Simulation summary

| compound | system | functional | remark | transition-state energy relative to that on the clean surface, both referenced to the gas phase [eV] |
|---|---|---|---|---|
| reaction Rh(CO)* → Rh* + CO* on Rh(111) precovered with 9.9 AlCl per nm² | 1.01 nm² of surface per periodic cell | r2SCAN+rVV10//rev-vdW-DF2 | the same calculation in rev-vdW-DF2 missed its lab check on clean surfaces' barriers; the slab's lower magnetic state isn't used | 1.21 |
| step N2H4* + F* → NH2NH* + HF* on Ir(111) with a preadsorbed F coverage of 11.6 nm⁻² | 1.03 nm² of surface per periodic cell | rev-vdW-DF2 | this method missed its lab check on clean surfaces' barriers | -1.71 |
| HCOOH* dissociation to CHOH* and O* on the Ru(0001) surface with 1.3 preadsorbed EtCp ligands per nm² | 1.59 nm² of surface per periodic cell | r2SCAN+rVV10//rev-vdW-DF2 | the same calculation in rev-vdW-DF2 missed its lab check on clean surfaces' barriers; the clean surface's cell may differ in width | 0.10 |
| reaction MoCp(CO)2(NO)* → MoCp(CO)2* + NO* on Mo(110) precovered with 1.7 (Cp) per nm² | 1.75 nm² of surface per periodic cell | r2SCAN+rVV10//rev-vdW-DF2 | the same calculation in rev-vdW-DF2 missed its lab check on clean surfaces' barriers; the barrier may be too high, as the path starts above the reactants' lowest state; the clean surface's value is doubtful | -0.07 |